{"compound": "V_O near the a-Al2O3/β-Ga2O3(-201) interface", "system": "5.0 angstroms inside the Al2O3 (amorphous) from interface 1", "method": "HISS", "remark": "one site in one model; a metastable level in HSE06; the same calculation in HSE06 missed its lab check", "ε(+1/0) − E_VBM(β-Ga2O3) [eV]": 4.82}